We ran DFT (PBE) on neutral H in an interstitial position in shandite-type Co3In2S2 (28-atom host supercell) (remark: doubtful) and found that its density of states within about 0.4 eV of the Fermi level is 0.636 states/eV per atom.

When C8 Hf6 Ta1 W1 (I4/mmm) is calculated with r2SCAN meta-GGA, the calculated band gap is 0.0 eV.